Calculated properties

Q: What does PBE0-D3(BJ)/SMD//B3LYP-D4 give for aqueous H₂O₂/NH₃ oxidation of the corner SiF-Si bond on an H-terminated Si10 cage representing Si(111) (microsolvated by 3 additional waters, 1 M etchant with its components preassociated, oxidation via a stepwise route) (remark: this method missed its lab check; the change with temperature is unreliable)?
A: The decadic logarithm of the Eyring–Polanyi rate per bond in s⁻¹ at 80 °C with the pre-formed etchant complex at 1 mol dm⁻³ is 5.6.